First-principles data

Task: estimate the r2SCAN+rVV10 result for the reaction Mo(PhEt)2 → C16H19Mo* + H* (by C-H scission; Mo(PhEt)2 = bis(ethylbenzene)molybdenum) at a full inhibitor layer of acetylacetone (enol) (bound by Hacac → C5H7O2* + ½ H2; 2.7 per nm²), less one molecule per cell, on clean (110) surface of tungsten (1.48 nm² of surface per supercell).
Answer: reacting C-H distance at the transition state 1.44 Å, reacting H-W distance at the transition state 3.82 Å and reacting C-W distance at the transition state 2.23 Å

Task: estimate the r2SCAN+rVV10 result for the reaction MoCp2H2 → C10H11Mo* + H* (by C-H scission; MoCp2H2 = bis(cyclopentadienyl)dihydridomolybdenum) at a full inhibitor layer of acetylacetone (enol) (bound by Hacac → C5H7O2* + ½ H2; 3.3 per nm²), less one molecule per cell, on clean (110) surface of molybdenum (1.54 nm² of surface per supercell).
Answer: reacting C-H distance at the transition state 1.35 Å, reacting H-Mo distance at the transition state 2.43 Å and reacting C-Mo distance at the transition state 2.22 Å

Task: estimate the r2SCAN+rVV10 result for the reaction Hf(OtBu)4 → C16H35HfO4* + H* (by C-H scission; Hf(OtBu)4 = tetrakis(tert-butoxo)hafnium) at a full inhibitor layer of acetic acid (bound by AcOH → C2H3O2* + ½ H2; 7.6 per nm²), less one molecule per cell, on bare Ru(0001) (1.57 nm² cell).
Answer: reacting C-H distance at the transition state 1.75 Å, reacting H-Ru distance at the transition state 1.70 Å and reacting C-Ru distance at the transition state 2.28 Å

Q: What does r2SCAN+rVV10 give for the reaction Ru(EtCp)2 → C14H17Ru* + H* (by C-H scission; Ru(EtCp)2 = bis(ethylcyclopentadienyl)ruthenium) at a full inhibitor layer of 1,3-dimethylimidazol-2-ylidene (bound by IMe → C5H7N2* + ½ H2; 3.4 per nm²) on clean (111) surface of copper (1.48 nm² of surface per supercell) (remark: an unconfirmed saddle; the inhibitors move aside, over an unknown barrier)?
A: The reacting C-H distance at the transition state is 1.69 Å, the reacting H-Cu distance at the transition state is 1.81 Å and the reacting C-Cu distance at the transition state is 2.22 Å.